Formula & System & Functional & Bond distance R(N–H) [angstrom] & Shortest N–C bond length [angstrom] & Longest N-C bond distance [angstrom] & Bond length between adsorbate N and surface Cu [angstrom] & Vertical distance above the highest heavy atom of the adsorbate-free surface [angstrom] \\
\hline
bare Cu(111) & N atom (bonded to H and 2 C, and to Cu of the surface) of intact adsorbed HNEtMe, coverage 1.14 per nm² & r2SCAN+rVV10 & 1.02 & 1.47 & 1.48 & 2.13 & 2.3 \\